| compound | symmetry | system | measured | theory | result |
|---|---|---|---|---|---|
| AgNb3S6 | P-62m | - | - | r2SCAN | spectral width of the transparent region above the lowest plasmon frequency 0.57 eV; width of the energy window where the principal components of Re ε differ in sign 0.25 eV; CIELAB chroma 9; perceptual lightness L* 60; a* 2; b* value -9 |
| Cs2Sn(OH)6 | #148 | - | - | r2SCAN+rVV10 | V/N 12.5 Å3/atom |
| ordered Sr0.5Ca0.5Pb2Sn | #123 | - | - | r2SCAN | net magnetic moment μ 0.00 μ_B/atom |
| BaHg2 | #191 | - | - | r2SCAN | room-temperature resistivity 48.0 uOhm cm |
| AcPdGe2Si | #107 | - | - | PBEsol | V/N 19.9 Å3/atom |
| CsCl-type CsH | Pm-3m | - | CsH (Fm-3m): band gap 4.4 eV (at zero pressure) | HSE06 | calculated bandgap energy 3.62 eV |
| TcCdB4 | #55 | - | - | r2SCAN, at 300 K with vibrations | vibrationally corrected r²SCAN volume at 300 K 10.16 Å3/atom |
| Sc5S6 | #12 | - | - | r2SCAN | electrical resistivity of a square nanowire 8 nm wide at 300 K (r2SCAN) 42.8 uOhm cm |
| NaZnP | #129 | - | - | r2SCAN | high-frequency relative permittivity 7.86; lowest zone-center optical phonon frequency 117 cm^-1; maximum phonon frequency ω_max at Γ (with NAC) 321 cm^-1; average frequency of the IR-active modes 203 cm^-1 |
| BiCl2F | #8 | - | - | vdW-DF-cx | net magnetic moment μ 0.00 μ_B/atom |
| CaAl3Ge | #107 | - | - | r2SCAN | formation enthalpy -0.26 eV atom⁻¹ |
| LiAlSiS4 | #82 | - | - | PBEsol | net magnetic moment μ 0.00 μ_B/atom |
| UGa3 | #221 | - | density 9.686 g/cm³ (Cu3Au type, X-ray density) | r2SCAN | mass density 9.63 g/cc; energy relative to competing phases -65 meV/atom; atomization energy per atom 3.89 eV atom⁻¹; DOS at the Fermi level 0.41 per eV per atom |
| La2FePdO6 | C2/m | - | - | r2SCAN | V/N 12.6 Å3/atom |
| Ba5Hf3Sb2O15 | C2/m | - | - | r2SCAN | V/N 14.9 Å3/atom |
| Na4Mg4Bi3Sb | #26 | - | - | r2SCAN | calculated bandgap energy 0.72 eV |
| lithium aluminum molybdate (LiAlMo2O8) | #3 | - | - | HSE06 | calculated lowest direct bandgap 3.79 eV |
| InSb2S4Cl | #12 | - | - | HSE06+D3 | formation enthalpy -0.57 eV atom⁻¹ |
| Th(SO4)2 | #126 | - | Th(SO4)2 (phase not stated): formation enthalpy -2536 kJ/mol (298 K) | r2SCAN | formation enthalpy -2.26 eV atom⁻¹ |
| HfReSi | #189 | - | - | r2SCAN | net magnetic moment μ 0.00 μ_B/atom |
| Ca2ScVO6 | #146 | - | - | G0W0@r2SCAN | minimum vertical band gap from one-shot GW with spin-orbit coupling 3.58 eV; calculated G0W0+SOC direct–fundamental gap difference 0.00 eV |
| K2Cu2TiTe4 | C222 | temperature: 300 | - | Boltzmann equation in PET-MAD, on a structure that the potential relaxed and DFT didn't | mean LTC at 300 K (phonon Boltzmann equation, machine-learned force field) 1.00 W m⁻¹ K⁻¹; lattice thermal conductivity (LTC) along the highest-LTC direction, MLFF-based BTE, 300 K 1.23 W m⁻¹ K⁻¹; lattice thermal conductivity along the least conductive direction at 300 K (BTE, machine-learned potential) 0.57 W m⁻¹ K⁻¹; anisotropy factor κ_lat(max)/κ_lat(min) at T = 300 K from the BTE with MLIP force constants 2.14; average lattice thermal conductivity without isotope scattering at 300 K from the Boltzmann transport equation with a machine-learned interatomic potential 1.01 W m⁻¹ K⁻¹; phonon ⟨Γ/ω⟩ at 300 K (MLIP, BTE) 2.6 % |
| braggite PdPt3S4 | - | - | - | r2SCAN+rVV10 | formation enthalpy -0.50 eV atom⁻¹ |
| Ca2BN2(N3) | #12 | - | - | HSE06 | calculated bandgap energy 3.91 eV |
| Mo6ReTc | #123 | - | - | r2SCAN | net magnetic moment μ 0.00 μ_B/atom |
| Li2TbTl | #225 | temperature: 300 | - | scattering in proportion to the density of states in PBEsol with spin-orbit coupling | Seebeck coefficient α (no doping, 300 K, 1/τ ∝ DOS) 9 uV/K |
| delta′-LiAl3 | - | - | - | r2SCAN with the coupling to phonons | r2SCAN Sommerfeld coefficient 3.87 mJ/(mol K²) |
| NbRu2Zn | #225 | - | - | PBEsol with the coupling to phonons | linear specific heat coefficient 13.11 mJ/(mol K²) |
| NaHfSeS | #166 | - | - | r2SCAN+rVV10 | calculated bandgap energy 0.00 eV |
| KNa2BP2 | #12 | - | - | r2SCAN+rVV10 | V/N 25.1 Å3/atom |
| KAgMgTe2 | #10 | - | - | r2SCAN+rVV10 | formation enthalpy -0.87 eV atom⁻¹ |
| K2NbO3(OH) | #8 | - | - | HSE06, on the structure from r2SCAN | HSE06 electronic dielectric constant 3.42 |